Calculated properties

[HSE06+D3(BJ)] ZrSnPt3Se10 in P3m1, Bi substituting for Se (site 7 of 10), 1 in 30: substitutional energy = 0.51 eV